When Sc4Y2As3Te3 [No. 2] is calculated with MACE-MPA-0 (machine-learned potential), the E_form is -1.38 eV per atom.

We ran DFT-PBEsol on the (100) NiCs2Br5 surface [No. 107] (11.3 Å film) and found that its E_surf is 0.12 J m⁻².

When a neutral niobium self-interstitial in SnNb3S6 [No. 182] (40-atom cell, from the pure elements) is calculated with AM05 (remark: doubtful: it includes the strain energy of another functional's geometry), the E_form is 1.04 eV.

When a free-standing 2D crystal of WTaS3Se [No. 8] (1 layer) is calculated with HSEsol, the electronic density of states near the Fermi level (within about 0.2 eV) is 0.308 states/eV per atom.

When NiCo4Fe [No. 156] is calculated with MEAM (force field) (remark: without LO-TO splitting), the ω_max(Γ) is 300 cm-1.

We ran PET-OMat-S (machine-learned potential) on Hg3BeS4 [No. 38] and found that its E_form is -0.27 eV per atom.

When neutral antisite zirconium on the hafnium sublattice (next to 3 C and 3 N) in Zr3Hf3CN3 [No. 8] (30-atom cell) is calculated with HISS, the electronic density of states near the Fermi level (within about 0.4 eV) is 0.330 states/eV per atom.

When InRhIrZr [No. 119] is calculated with vdW-DF-C09, the electronic density of states near the Fermi level (within about 0.4 eV) is 0.330 states/eV per atom.